DFT results

We ran HSE06 hybrid DFT on orthorhombic Ag$_{2}$GeSiTe$_{4}$ (space group Fmm2, no. 42) (+2% uniaxial deformation along [001], cell otherwise fixed) and found that its computed lowest direct bandgap is 0.675 eV.